* regular Si-Si bond with added 2 F near the interface of SiO2 on Si(001) (model 2), 1.9 Å deep in Si, measured from interface 1: TASK (remark: one site in one model; a metastable level in HSE06; the defect moves or rebonds away from this site; the same calculation in HSE06 missed its lab check) ε(+2/+1) − E_VBM, Si 0.85 eV